ZrGe (space group P6₃/mmc), started as wurtzite; PET-OMAD-S (machine-learned potential); energy relative to the Pnma structure: 591.6 meV/atom
CO2 (space group P42/mnm), at 6 GPa; DFT-LDA (remark: doubtful: it includes the strain energy of another functional's geometry); enthalpy relative to the Cmce structure: -4.980 meV/atom
Sn₃GeSi₁₀ (space group R3m); SCAN+rVV10; volume: 23 Å³/atom
CaMn₂NP (space group Cmcm); GGA-PBEsol; formation energy: -0.9 eV/atom